formula, symmetry, case, method, remark, result
PdAuAgIn, I-4m2, -, r2SCAN-L, -, DOS within ~0.2 eV of E_F 0.374 states/eV per atom; average Fermi velocity 9.782 10⁵ m/s
MgNiP, P63/mmc, -, HSE06, -, DOS within ~0.2 eV of E_F 0.431 states/eV per atom
cubic CdLu3N, Pm-3m, -, HSE06, -, DOS within ~0.2 eV of E_F 0.129 states/eV per atom
monoclinic Ba4PC, P2/m, -, LDA, -, DOS within ~0.2 eV of E_F 0.488 states/eV per atom
tetragonal CaZrCo2, P4/mmm, -, HSE06, -, DOS within ~0.2 eV of E_F 0.625 states/eV per atom; electron spin polarization in an energy window around E_F -23.67 %; largest on-site spin moment 1.742 Bohr magnetons
tetragonal In2PtAg, P4/mmm, -, HSE06, -, DOS within ~0.2 eV of E_F 0.245 states/eV per atom
monoclinic AgAl3, P21/m, -, HSE06, "doubtful: the k-mesh, or the interpolation on it, may be too coarse", DOS within ~0.2 eV of E_F 0.372 states/eV per atom
orthorhombic BaNi2Si, Pmmn, -, HSE06, -, DOS within ~0.2 eV of E_F 0.299 states/eV per atom
orthorhombic AuAg4, Immm, -, PBEsol, -, DOS within ~0.2 eV of E_F 0.241 states/eV per atom; shear modulus (VRH average) 35.35 GPa; Hill-averaged Young's modulus 97.24 GPa; polycrystalline Poisson's ratio ν (Hill average) 0.376; longitudinal wave velocity of the polycrystalline aggregate 3.767 km s⁻¹; v_t (polycrystal) 1.681 km s⁻¹
trigonal ordered GaP0.5Sb0.5, P3m1, uniaxial strain ε = -1% along [1-100], r2SCAN+SOC, -, DOS within ~0.2 eV of E_F 0.021 states/eV per atom
tetragonal ZrAu, P4/nmm, -, r2SCAN+SOC, -, DOS within ~0.2 eV of E_F 0.512 states/eV per atom
trigonal CaInAlGe2, P3m1, constrained to the SrInAlGe2 lattice, HISS, -, DOS within ~0.2 eV of E_F 0.032 states/eV per atom
hexagonal Sc2CSb, P63/mmc, constrained to the Ti2CSb lattice, PBEsol, -, DOS within ~0.2 eV of E_F 0.233 states/eV per atom
tetragonal WAg2Cu, I4/mmm, constrained to the WRh2Cu lattice, r²SCAN, -, DOS within ~0.2 eV of E_F 0.654 states/eV per atom; average Fermi velocity 3.209 10⁵ m/s; direction-averaged Drude plasma frequency 3.981 eV; in-plane Drude plasma frequency 4.259 eV; Drude ħω_p (c-axis component) 3.356 eV; directionally averaged resistivity–mean free path product 12.41 10⁻¹⁶ Ω m²
MAX-phase Ti2GaN, -, -, PBEsol, -, DOS within ~0.2 eV of E_F 0.410 states/eV per atom
SrCuIn3, I4mm, -, WC, -, DOS within ~0.2 eV of E_F 0.384 states/eV per atom
tetragonal AuPt2Zn, I-4m2, -3% isotropic strain within the (001) plane, r²SCAN, -, DOS within ~0.2 eV of E_F 0.644 states/eV per atom; average Fermi velocity 4.359 10⁵ m/s; strain energy 13.95 meV atom⁻¹; mean in-plane stress σ_∥ (positive = tensile) -4.944 GPa
rhombohedral La2NiTe, R-3m, constrained to the La2PtTe lattice, r2SCAN+rVV10, -, DOS within ~0.2 eV of E_F 0.596 states/eV per atom; average Fermi velocity 2.672 10⁵ m/s
ZrTe2, R-3m, at 1.5 GPa, r2SCAN+D3(BJ), -, DOS within ~0.2 eV of E_F 0.238 states/eV per atom; average Fermi velocity 4.919 10⁵ m/s
cubic Y3AlN, Pm-3m, -0.8% isotropic strain within the (111) plane, r2SCAN+rVV10, -, DOS within ~0.2 eV of E_F 0.388 states/eV per atom; strain energy 1.858 meV atom⁻¹; mean in-plane stress σ_∥ (positive = tensile) -1.751 GPa
trigonal Co2AlSi2, P-3m1, +1% isotropic strain within the (0001) plane, r2SCAN+rVV10, -, DOS within ~0.2 eV of E_F 0.298 states/eV per atom
orthorhombic TiCrRu5Ir, Amm2, -, r2SCAN+SOC, -, DOS within ~0.2 eV of E_F 0.979 states/eV per atom
orthorhombic SrPt3O6, Cmmm, -, BEEF-vdW, -, DOS within ~0.2 eV of E_F 0.142 states/eV per atom
monoclinic KAgSbCl6, C2, constrained to the KAgBiCl6 lattice, LDA, "doubtful: the average over energy may be far from the value at the Fermi level itself, and can even change the other way", DOS within ~0.2 eV of E_F 0.758 states/eV per atom